Calculated properties

r²SCAN+rVV10 gives Sr6BiSb2P (space group P21/c, No. 14) a hole effective mass at 2° from the c axis of 1.2 m_0, a b-axis hole effective mass of 3.0 m_0 and a hole mass 2° off the bc-plane normal of 4.1 m_0.

r²SCAN+rVV10 predicts that C2H6N8O3 (space group P-1, No. 2) has a m_h at 2° to [100] of 2.2 m_0 and a hole effective mass at 2° from the c axis of 6.5 m_0.

r²SCAN+rVV10 gives Na2NdYSe4 (space group P2/m, No. 10) a m_h at 2° to [100] of 0.88 m_0, a b-axis hole effective mass of 0.89 m_0 and a m* of holes at 2° from the normal to (001) of 1.3 m_0.

r²SCAN+rVV10 gives NO3Br (space group P212121, No. 19) an effective mass of holes in the c direction of 1.4 m_0, a b-axis hole effective mass of 1.8 m_0 and an a-axis hole mass m_h,a of 6.8 m_0.

r²SCAN predicts that SrYCuSe3 (space group Cmcm, No. 63) has an a-axis hole mass m_h,a of 0.60 m_0, an effective mass of holes in the c direction of 0.92 m_0 and a b-axis hole effective mass of 1.9 m_0.

r²SCAN predicts that CuGaCl4 (space group P-42c, No. 112) has a basal-plane hole effective mass of 20 m_0 and an effective mass of holes in the c direction of 11 m_0.

r²SCAN+rVV10 gives InAt (space group Cmcm, No. 63) an effective mass of holes in the c direction of 0.11 m_0, an a-axis hole mass m_h,a of 0.41 m_0 and a b-axis hole effective mass of 0.67 m_0.

r²SCAN gives SrPb2PuO6 (space group C2/m, No. 12) a b-axis hole effective mass of 2.1 m_0 and an a-axis hole mass m_h,a of 5.7 m_0.